## D022-TiGa3
r2SCAN results
modulus of rigidity: 84 GPa
modulus of elasticity in tension: 202 GPa

## MnC4N4H20Te2 [C2/c]
HSE06 results
calculated energy gap: 2.3 eV

## Sc2RhSn6 [Cmmm]
r2SCAN results
formation enthalpy: -0.4 eV per atom

## Cd3BeTe4 [I-42m]
r2SCAN+rVV10 results
calculated energy gap: 1.7 eV

## MnAlGe [Fdd2]
r2SCAN results
volumetric mass density: 6.14 g/cc
decomposition energy ΔEd (compound minus competing phases): 110 meV/atom
cohesive energy per atom: 3.67 eV per atom
Fermi-level density of states: 0.06 per eV per atom
experiment: MnAlGe (tetragonal, P4/nmm): density = 5.65 g/cm³

## Gd5Y3O12 [I212121]
r2SCAN results
atomic volume: 15 Å3/atom

## orthorhombic MgSiN2
a fit to the RPA's screening (on r2SCAN's bands) results
inverse screening length: 1.40 Å⁻¹

## CuAlGeSe4 [I-4]
r2SCAN+rVV10 results
modulus of rigidity: 29 GPa
modulus of elasticity in tension: 73 GPa

## Cd2Si2AsP3 [C2]
HSE06, with r2SCAN's spin-orbit correction results
calculated energy gap of the cell's light-absorbing material: 1.90 eV

## HoAl [Cmcm]
r2SCAN results
atomic volume: 24 Å3/atom

## Zr5Co19P12 [P-62m]
r2SCAN results
bulk elastic modulus: 224 GPa

## LiH2AsO4 [Pna2_1]
r2SCAN results
formation enthalpy: -1.5 eV per atom